First-principles data

formula  method  net spin moment [μ_B/atom]
pyrite-type zinc disulfide  HSE06  0.0